At the HSE level, Y2Ag2Te3Se (P-3m1) shows a formation energy referenced to the P-3m1 phases of YAgSe₂ and YAgTe₂ of 9.966 meV per atom.